1. CrMoO6 [Pm, monoclinic]: PBE+D3(BJ) (remark: doubtful: the cell and its end members may not have kept one structure) E_mix (ref. CrO3 and MoO3, both Ama2) 5.675 meV/atom